First-principles data

Formula; Space group; Theory; Theoretical bandgap energy [eV]
Ga6P5As; Pmm2; GW (G0W0@PBE); 1.97